[HSE06 on r2SCAN geometries] amorphous InGaZnO4, O atom (bonded to 2 In, 1 Ga and 1 Zn at 1.86 to 2.20 Å), defect-free, quenched sample 7 (remark: such values missed their lab check; a learned potential made the glass): ¹⁷O NMR quadrupolar coupling parameter C_Q = -3.12 MHz